rubidium tantalum fluoride RbTaF6 (R-3) by r2SCAN meta-GGA => net magnetic moment μ 0.00 Bohr magnetons per atom
Cd3(CO3)(SeO3)(OH)2 (Pnma) by HSE06 hybrid DFT => calculated minimum vertical gap between the valence and conduction bands 4.87 eV
BiTi11Ge11TaO48 (Amm2) by HSE06 hybrid DFT => formation energy per atom -2.37 eV per atom
bismuth magnesium titanium oxide Bi2MgTiO6 (R3) by r2SCAN meta-GGA => B_0 99 GPa
La2HfTaO7F(010) surface (P-1), against: GaN by band alignment (HSE06, as a correction to r2SCAN) => barrier height for electron injection from GaN (HSE06) 1.11 eV, HSE06 hole injection barrier from GaN 1.47 eV, lower of the electron and hole barriers from GaN (HSE06, most stable facet) 1.11 eV
Sr2Bi2O4Se (I4/mmm) by HSE06 hybrid DFT => calculated E_gap 0.00 eV
Zr2MoCN(001) surface (P4/nmm) by r2SCAN meta-GGA => surface energy σ 1.33 J/m^2
Ni9O10 (P-1), (10-3) surface by r2SCAN+U => cation-site H2O adsorption energy -0.75 eV, cation-site NH3 adsorption energy -0.97 eV, E_ads(H2O) − E_ads(NH3) on a metal or metalloid ion 0.22 eV